Computed values

When ZnAuGaO₃ (zinc gold gallium oxide) (space group R3m) is calculated with HSE, the theoretical direct gap E_g^dir is 2.46 eV. When Cu₂BeGeTe₄ (space group I4̄) is calculated with HSE, the theoretical direct gap E_g^dir is 1.02 eV. When CsIrF6 (space group I-4m2) is calculated with r²SCAN (remark: the magnetic order is undecided), the maximum on-site magnetic moment is 0.89 μB, the saturation magnetic polarisation J_s is 0.00 T and the magnetic energy difference ΔE = E_other − E_FM (lowest-energy other order) is -1 meV per magnetic atom. When Cs₂PaF₇ (cesium protactinium fluoride) (space group Pmmn) is calculated with HSE, the theoretical energy gap is 6.75 eV. We ran r2SCAN+rVV10 on Fe3O3Br2 (space group Immm) and found that its volume is 15.9 Å³ per atom. We ran r2SCAN+rVV10 on Be3HCl5 (space group Cc) and found that its formation energy per atom is -1.42 eV per atom. When dinickel phosphide (Ni₂P) (space group Fm3̄m) is calculated with GGA-PBE, the total magnetic moment per atom is 0.00 μB/atom. When BaRh₅Ge₂Sb (space group Cmcm) is calculated with r²SCAN, the total magnetic moment per atom is 0.00 μB/atom.